{"compound": "MgBeCd4Se2Te4", "space_group": "C2", "method": "DFT (PBEsol)", "remark": "doubtful", "static permittivity": 10.8}
{"compound": "Mg4SnSiO8", "space_group": "#82", "method": "DFT (PBEsol)", "static permittivity": 9.9}
{"compound": "InAl4Sb5", "space_group": "#119", "system": "under biaxial strain of -2.4% in the (001) plane", "method": "r2SCAN meta-GGA", "static permittivity": 12.2}
{"compound": "CaSrSTe", "space_group": "#160", "method": "r2SCAN meta-GGA", "static permittivity": 11.4}
{"compound": "NiAs-type magnesium telluride", "space_group": "#194", "observed": "MgTe (β, wurtzite, P63mc): static permittivity 6.1", "method": "DFT-LDA", "static permittivity": 18.8}
{"compound": "Sr2HfZrO6", "space_group": "#8", "method": "DFT (PBEsol)", "static permittivity": 13.2}
{"compound": "LaCuOS (lanthanum copper oxysulfide)", "space_group": "#129", "system": "at 5 GPa", "method": "r2SCAN meta-GGA", "static permittivity": 17.6}
{"compound": "MgCd3Te4", "space_group": "#38", "method": "r2SCAN meta-GGA", "static permittivity": 9.7}
{"compound": "Zn2SnSe4", "space_group": "I-4", "method": "r2SCAN meta-GGA", "remark": "doubtful", "static permittivity": 10.4}
{"compound": "rock-salt lead(II) telluride", "space_group": "#225", "observed": "static permittivity 412 (rock salt, 300 K)", "method": "SG4", "remark": "doubtful", "static permittivity": 142.1}
{"compound": "RbLiSnCl6", "space_group": "P312", "system": "at 3 GPa", "method": "r2SCAN meta-GGA", "static permittivity": 5.7}
{"compound": "ScSnIO6", "space_group": "P312", "method": "DFT (PBEsol)", "remark": "doubtful", "static permittivity": 33.5}
{"compound": "BeZn3Te4", "space_group": "#215", "method": "r2SCAN+D3(BJ)-ATM", "static permittivity": 9.8}
{"compound": "YNbO4 (yttrium orthoniobate)", "space_group": "#141", "system": "same cell size and shape as YVO4", "method": "r2SCAN meta-GGA", "static permittivity": 9.7}
{"compound": "GaAlS3", "space_group": "#9", "system": "under uniaxial strain of +0.5% in the [001] direction", "method": "r2SCAN meta-GGA", "static permittivity": 8.5}
{"compound": "Al2GeTe", "space_group": "#122", "system": "+1.5% shear, axes [100] and [001]", "method": "DFT (PBEsol)", "remark": "doubtful", "static permittivity": 14.2}